Calculated properties

## TlOF in Pnma
r²SCAN results
V/N: 12.5 Å^3/atom

## BiZrO$_{3}$F$_{3}$ in R3, spin-unpolarized
r²SCAN results
V/N: 15.5 Å^3/atom

## Ca$_{3}$NF$_{3}$ in Pm$\bar{3}$m
r2SCANh results
V/N: 15.6 Å^3/atom

## NaYCdO3 in C2/m
r2SCAN+rVV10 results
V/N: 13.2 Å^3/atom